| compound | space group | system | theory | G0W0 quasiparticle weight at the Fermi level (r2SCAN starting point) | reduction in band dispersion at EF by G₀W₀ corrections to r²SCAN [%] | G0W0 occupied bandwidth (r2SCAN starting point) [eV] |
|---|---|---|---|---|---|---|
| RhNiGe₄ | P4/mmm | start: r²SCAN | G0W0@r2SCAN | 0.73 | -1 | 13.39 |
| Ga₂Ir₂Ca | P4/nmm | start: r²SCAN | G0W0@r2SCAN | 0.71 | 4 | 10.32 |
| Ba₅Te₃I₃ | C2/m | start: r²SCAN | G0W0@r2SCAN | 0.619 | -5 | 0.49 |
| NbWSe4 | P-6m2 | start: r²SCAN | G0W0@r2SCAN | 0.66 | -1 | 6.57 |
| Sc3Ni4Si4 | Immm | start: r²SCAN | G0W0@r2SCAN | 0.66 | 3 | 6.63 |